Computed values

Formula	Space group	Theory	Result
CaYCu4Si4	P4/mmm	DFT (r2SCAN)	calculated density 5.21 g cm⁻³; decomposition energy ΔE<sub>d</sub> (compound minus competing phases) -2 meV per atom; cohesive energy 4.58 eV/atom; total DOS at the Fermi energy 0.24 per eV per atom
La<sub>2</sub>Au<sub>3</sub>Ge	Fmmm, No. 69	DFT (r2SCAN)	magnetization M 0.0 Bohr magnetons per atom